crystal & symmetry & method & remark & result \\
\hline
Ga₃In₂La₃O₁₂ & Ia3̄d, No. 230 & r²SCAN & - & κL along a at 300 K (BTE, r2SCAN) 7.58 W/mK; BTE-calculated b-direction phonon thermal conductivity κph at 300 K in r2SCAN 7.58 W/mK; phonon thermal conductivity along the c axis at 300 K from r2SCAN Boltzmann transport calculations 7.58 W/mK; phonon mean free path at 50% cumulative lattice thermal conductivity at 300 K (BTE, r2SCAN) 130.6 nm; κL (avg., isotopically pure, 300 K, r2SCAN-BTE) 7.62 W/mK; four-phonon contribution to the total scattering rate of heat-carrying phonons at 300 K (BTE, r2SCAN) 3.4 % \\
PbPtSe₃ & P2₁/m, No. 11 & r2SCAN+rVV10 & without scattering by electrons; metallic, and in good metals electrons carry most of the heat; the lattice part leaves out scattering by electrons, so may be too high & κL along a at 300 K (BTE, r2SCAN) 2.41 W/mK; BTE-calculated b-direction phonon thermal conductivity κph at 300 K in r2SCAN 7.22 W/mK; phonon thermal conductivity along the c axis at 300 K from r2SCAN Boltzmann transport calculations 0.68 W/mK; κL (avg., isotopically pure, 300 K, r2SCAN-BTE) 3.49 W/mK; largest principal value of the r2SCAN BTE lattice thermal conductivity tensor at 300 K 7.22 W/mK \\